Simulation summary

## an O vacancy near the interface of SiO2 on Si0.75Ge0.25(001) strained to Si, 0.4 Å into the amorphous SiO2 from interface 1, at a site bonded to 2 Si
r2SCAN results
remark: one site in one model; shallow levels aren't counted
stable charge across the gap of Si0.75Ge0.25: 0.00 e